Simulation summary

Formula  Symmetry  System  Theory  Remark  Calculated VBM–CBM gap [eV]  observed
Pd₅MnCd₄  P4/mmm  FM ordering  PBEsol  -  0.00  -
SnZr₃HfO₁₀  R3m  -  HSE06  -  4.43  -
YbTlO₂  R3̄m  -  HSE06  doubtful: two programs disagree under PBEsol; 4f levels left out  2.00  -
silicon(IV) sulfide (SiS₂)  P2₁/c  lattice fixed to that of GeS₂  SOGGA  -  2.67  -
zinc germanium diarsenide (ZnGeAs₂)  R3m  -  r²SCAN  -  0.00  ZnGeAs2 (chalcopyrite, I-42d): band gap = 1.16 eV
C₅H₅NO₃  Pnma  -  HSE06+D3(BJ)  -  5.12  -
Zn₃MgSe₄  P4̄m2  lattice fixed to that of CdZn₃Se₄  HSE06  -  2.48  -
MgZrPd2  P4/mmm  -  HSE03  -  0.00  -